DFT results

Ge4Se3S (P-1, triclinic), K_i defect, atomically ordered alloy by DFT-HSE06 (remark: this charge state isn't settled) -> distance from the K atom to its nearest neighbour, S (charge +1) 2.68 Å